Calculated properties

At the HSE12s+SOC level, an atomically thin sheet of CI2Y2 (#164) (2 layers) shows a calculated band gap of 0.87 eV.
According to PET-OMat-S (machine-learned potential), the Ge5S2Se2Te (11-20) surface (#160) (3.9 Å film) has a surface energy of 0.15 J/m2.